Q: What does DFT-r2SCAN give for K2RhO3 [P63/mcm, No. 193]?
A: The electron DOS mass mde is 21 m₀, the effective DOS Nc (T = 300 K) is 2.5e+21 cm^-3, the energy of the next same-spin conduction band above the lowest conduction band is 0.00 eV, the effective hole mass is 7.7 m₀, the DOS effective mass m*_DOS (holes) is 24 m₀ and the effective density of states for holes at room temperature is 3e+21 cm^-3.

Task: estimate the DFT-r2SCAN result for ordered Mg0.5Zn0.5Ga7 [Cmmm, No. 65].
Answer: number of 3d electrons per zinc atom in filled states 10, centroid of the occupied Zn 3d PDOS (EF = 0) -7.78 eV, number of 4s electrons per gallium atom in filled states 1.3, centroid of the occupied Ga 4s PDOS (EF = 0) -5.35 eV, number of 4p electrons per gallium atom in filled states 1.9 and centroid of the occupied Ga 4p PDOS (EF = 0) -4.41 eV

Q: What does r2SCAN+U give for KMg4Mn6O15 [Im-3m, No. 229]?
A: The local magnetic moment on Mn is 3.09 μB.

Task: estimate the r2SCAN+U result for SrInMoF6 [P-31c].
Answer: electron DOS mass mde 0.59 m₀, effective DOS Nc (T = 300 K) 1.1e+19 cm^-3, energy of the next same-spin conduction band above the lowest conduction band 0.70 eV, energy of the opposite-spin conduction band minimum above the CBM 0.05 eV, effective hole mass 1.9 m₀ and DOS effective mass m*_DOS (holes) 1.9 m₀